Calculated properties

At the DFT (r2SCAN) level, CaPd4Al3 (R-3m) shows a states at the Fermi level per eV per atom of its element (Ca 3d) of 0.41, a states at the Fermi level per eV per atom of its element (Pd 4d) of 0.19 and a states at the Fermi level per eV per atom of its element (Al 3p) of 0.36. At the DFT (r2SCAN) level, TiVMn2As4 (P2/m) shows a states at the Fermi level per eV per atom of its element (Ti 3d) of 1.10, a states at the Fermi level per eV per atom of its element (V 3d) of 0.80, a states at the Fermi level per eV per atom of its element (Mn 3d) of 0.41, a states at the Fermi level per eV per atom of its element (As 4s) of 0.014 and a states at the Fermi level per eV per atom of its element (As 4p) of 0.19. At the DFT (r2SCAN) level, ScMgIrPd (P4mm) shows a states at the Fermi level per eV per atom of its element (Sc 3d) of 0.23, a states at the Fermi level per eV per atom of its element (Ir 5d) of 0.17 and a states at the Fermi level per eV per atom of its element (Pd 4d) of 0.064. According to r²SCAN+U+rVV10, TlAgMn2Br8 (P-3) has a states at the Fermi level per eV per atom of its element (Tl 6s) of 0.002, a states at the Fermi level per eV per atom of its element (Tl 6p) of 0.004, a states at the Fermi level per eV per atom of its element (Ag 4d) of 0.15, a states at the Fermi level per eV per atom of its element (Mn 3d) of 0.076 and a states at the Fermi level per eV per atom of its element (Br 4p) of 0.21. According to DFT (r2SCAN), TaMn2Pt (P4/mmm) has a states at the Fermi level per eV per atom of its element (Ta 5d) of 0.38, a states at the Fermi level per eV per atom of its element (Mn 3d) of 0.51 and a states at the Fermi level per eV per atom of its element (Pt 5d) of 0.14. At the DFT (r2SCAN) level, Sr2Pd4GaGe3 (P-4m2) shows a states at the Fermi level per eV per atom of its element (Sr 4d) of 0.48, a states at the Fermi level per eV per atom of its element (Pd 4d) of 0.30, a states at the Fermi level per eV per atom of its element (Ga 4s) of 0.054, a states at the Fermi level per eV per atom of its element (Ga 4p) of 0.58, a states at the Fermi level per eV per atom of its element (Ge 4s) of 0.046 and a states at the Fermi level per eV per atom of its element (Ge 4p) of 0.60. At the DFT (r2SCAN) level, FeNi2Cu (P4/mmm) shows a states at the Fermi level per eV per atom of its element (Fe 3d) of 0.65, a states at the Fermi level per eV per atom of its element (Ni 3d) of 0.53 and a states at the Fermi level per eV per atom of its element (Cu 3d) of 0.19. At the DFT (r2SCAN) level, BaCa2La (P4/mmm) shows a states at the Fermi level per eV per atom of its element (Ba 5d) of 1.00, a states at the Fermi level per eV per atom of its element (Ca 3d) of 0.36, a states at the Fermi level per eV per atom of its element (La 5d) of 1.42 and a states at the Fermi level per eV per atom of its element (La 4f) of 0.081.